Within r²SCAN+D3(BJ), Zn3SSeTe in Imm2, #44 (remark: doubtful: it includes the strain energy of another functional's geometry) is found to have a formation energy of -0.75 eV per atom.
Sc5HfN6 in C2/m, #12 was studied in hybrid DFT (HSE06) (remark: doubtful: it includes the strain energy of another functional's geometry), where its formation energy equals -2.10 eV per atom.
BaSrZnSeO6 in F-43m was studied in DFT (r2SCAN), where its formation energy equals -2.00 eV per atom.
Sr2Ni3 in Cmce, #64 was studied in DFT (LDA), where its formation energy equals 0.00 eV per atom.
Sr6ZrO8 in Fm-3m, #225 was studied in MACE-MPA-0 (machine-learned potential), where its formation energy equals -3.03 eV per atom.
Within vdW-DF3-opt2, TiNb4Ge3 in I4/mcm, #140 (remark: doubtful: it includes the strain energy of another functional's geometry) is found to have a formation energy of -0.55 eV per atom.
Within rVV10, TaTe3 in P21/m is found to have a formation energy of -0.21 eV per atom.
Mg4SnSe5 in Imm2, #44 was studied in PET-OMat-S (machine-learned potential), where its formation energy equals -1.02 eV per atom.
MgCd3Te4 in P-43m, #215 was studied in DFT-PBEsol, where its formation energy equals -0.49 eV per atom.
AgBr3 in R-3m was studied in SCAN+rVV10 (remark: doubtful: it includes the strain energy of another functional's geometry), where its formation energy equals -0.40 eV per atom.
Within hybrid DFT (HSE06), Cd4ZnS5 in Imm2, #44 is found to have a formation energy of -0.77 eV per atom.
Hg3Zn3Se3STe2 in Cm was studied in hybrid DFT (HSE06), where its formation energy equals -0.49 eV per atom.
Within HSE06+D3(BJ), a 2D sheet of V2Se in P4/nmm, #129 (1L) (remark: doubtful: it includes the strain energy of another functional's geometry) is found to have a formation energy of -0.39 eV per atom.
La4AlIn3Se8 in Cm was studied in TM (remark: doubtful: it includes the strain energy of another functional's geometry), where its formation energy equals -1.42 eV per atom.
Within DFT (r2SCAN), Sr2CaAs2O8 in R-3m, #166 is found to have a formation energy of -2.52 eV per atom.
Within PET-OMat-S (machine-learned potential), Cs3RbGd4Se8 in R-3m, #166 is found to have a formation energy of -1.74 eV per atom.